amorphous SiO2 film surface with an areal OH density of 4.1/nm², MoOCl4 adsorbed, surface cell area 1.45 nm²
functional: r2SCAN+rVV10
remark: one patch of a glass that a learned potential made; the slab has a lower form
shift in the slab cell's dipole moment caused by adsorption (positive end towards vacuum counted as positive): -0.22 e Å
ΔE_ZPE of adsorption: 0.02 eV
entropy of adsorption in the harmonic approximation at 250 °C and 1 bar: -181 J/(mol K)